Calculated properties

crystal, space group, case, theory, remark, result
B4Li2O7, No. 110, "point defect As_O (site 3 of 4), 1 in 28", r²SCAN+rVV10, -, cell spin magnetic moment 1 μ_B; maximum spin magnetic moment on a single atom 0.254 μ_B
Ba2LaO6Ta, No. 148, "point defect Cd_La, 1 in 4", r²SCAN+D3(BJ)-ATM, doubtful, cell spin magnetic moment 1 μ_B
β-InSe, -, "point defect Sc_Se, 1 in 16", r²SCAN, "doubtful: the moment doesn't fit the electron count, so bands are partly filled on this k-mesh", cell spin magnetic moment 0.725 μ_B; maximum spin magnetic moment on a single atom 0.404 μ_B
delafossite AgAlO2, No. 166, "point defect As_Ag, 1 in 7", MS0, "doubtful: the moment doesn't fit the electron count, so bands are partly filled on this k-mesh", cell spin magnetic moment 1.882 μ_B; maximum spin magnetic moment on a single atom 0.438 μ_B
Fr2Na3Br5, C2/m, "neutral H interstitial, 30-atom cell", DFT-LDA, -, cell spin magnetic moment 1 μ_B
LiYS2, I41/amd, "neutral Y vacancy, 32-atom cell", GGA-PBEsol, "doubtful: the moment doesn't fit the electron count, so bands are partly filled on this k-mesh", cell spin magnetic moment 1.214 μ_B; maximum spin magnetic moment on a single atom 0.188 μ_B
InTe, No. 140, "point defect Gd_In (4-fold site), 1 in 16", PBEsol+SOC, doubtful, cell spin magnetic moment 6.885 μ_B; maximum spin magnetic moment on a single atom 6.701 μ_B; magnitude of the largest atomic orbital magnetic moment 0.162 μ_B
ordered MoSe1.6Te0.4, -, "point defect Sc_Mo (site 4 of 5) in a sheet, 10% Sc", HSE, doubtful, cell spin magnetic moment 0.000 μ_B; maximum spin magnetic moment on a single atom 0.003 μ_B
N4SiSnZn2, No. 82, "point defect Bi_Sn, 1 in 5", GGA-PBEsol, -, cell spin magnetic moment 0.926 μ_B; maximum spin magnetic moment on a single atom 0.145 μ_B
Hg3Zn5S5Se3, P3m1, "neutral Hg vacancy (site 3 of 3), 48-atom cell", GGA-PBEsol, doubtful, cell spin magnetic moment 0.222 μ_B; maximum spin magnetic moment on a single atom 0.045 μ_B
lithium niobate-type MgO3Ti, -, "point defect Cr_Ti, 1 in 8", r²SCAN, -, cell spin magnetic moment 2 μ_B
BaLa2PdO5, P4/mbm, "Fe substituting for Pd, 1 in 4", r²SCAN, -, cell spin magnetic moment 4 μ_B; maximum spin magnetic moment on a single atom 3.440 μ_B
BiIrO8Sc2, No. 65, "point defect Ir_Sc×, 24-atom cell", BLYP, not the ground state; doubtful, cell spin magnetic moment 0.157 μ_B; maximum spin magnetic moment on a single atom 0.130 μ_B
Sr2CuSi2O7, P-421m, "N substituting for O (site 1 of 3), 3.57% N", GGA-PBEsol, -, cell spin magnetic moment 5 μ_B; maximum spin magnetic moment on a single atom 0.688 μ_B
CMgN2, No. 166, "point defect Mo_Mg, 1 in 13", PBEsol+SOC, -, cell spin magnetic moment 1.997 μ_B; maximum spin magnetic moment on a single atom 1.650 μ_B; magnitude of the largest atomic orbital magnetic moment 0.204 μ_B
In2Te5, C2/m, "neutral Te vacancy (next to 4 Te), 35-atom cell", r²SCAN+D3(BJ), -, cell spin magnetic moment 2 μ_B; maximum spin magnetic moment on a single atom 0.296 μ_B
Al3GaN3P, No. 6, "point defect Cd_Ga, 1 in 4", mBJ, doubtful, cell spin magnetic moment 0.500 μ_B; maximum spin magnetic moment on a single atom 0.092 μ_B
BaMgO2, No. 129, "point defect H_O (6-fold site), 1 in 16", vdW-DF2, doubtful, cell spin magnetic moment 0.003 μ_B; maximum spin magnetic moment on a single atom 0.000 μ_B
Mg2NaP2Rb, No. 99, "point defect V_Rb×, 24-atom cell", AM05, "doubtful: the moment doesn't fit the electron count, so bands are partly filled on this k-mesh", cell spin magnetic moment 0.636 μ_B; maximum spin magnetic moment on a single atom 0.040 μ_B
H2MnOCl2, Pnma, "P substituting for O, 25% P", r²SCAN, "doubtful: the moment doesn't fit the electron count, so bands are partly filled on this k-mesh", cell spin magnetic moment 20.2 μ_B; maximum spin magnetic moment on a single atom 4.516 μ_B
Ag2Co3, No. 156, "point defect Ni_Co (site 5 of 6), 16.7% Ni", HSE, -, cell spin magnetic moment 11.03 μ_B; maximum spin magnetic moment on a single atom 2.235 μ_B
Bi2O2S, C2/c, "Pb substituting for Bi, 1 in 16", HSE, doubtful, cell spin magnetic moment 1 μ_B
Mo4SSe4Te3, No. 8, "point defect V_Se× (site 2 of 4), 24-atom cell", r²SCAN+rVV10, doubtful, cell spin magnetic moment 0.125 μ_B; maximum spin magnetic moment on a single atom 0.155 μ_B
stibnite (S3Sb2), -, "point defect As_S (2-fold site), 1 in 24", r²SCAN+D3(BJ), -, cell spin magnetic moment 1 μ_B; maximum spin magnetic moment on a single atom 0.453 μ_B